r2SCAN meta-GGA gives the coincidence interface of Cu(111) with O-terminated α-quartz SiO2(0001) (4:1 heterointerface supercell, azimuthal angle 0°, misfit strain of 2.8% and 2.8% accommodated in SiO2) (remark: this method missed its lab check; an idealized interface; the bare oxygen-rich face may have a lower form; the clean interface may be only metastable) a work of adhesion of 3.77 J/m² and a work of separation (each face keeping its interfacial atoms) of 4.25 J/m². r2SCAN meta-GGA gives the bcc W(110) / 2 atomic planes of rock-salt TiN(001) / bcc W(110) junction (listed from the bottom up, matched at 15:12:15 surface cells, strained by up to 2.2%, each crystal's close-packed rows turned from the last one's by 8° then 8°) (remark: this method missed its lab check; an idealized interface) a work of adhesion (between the TiN and the upper W) of 2.16 J/m².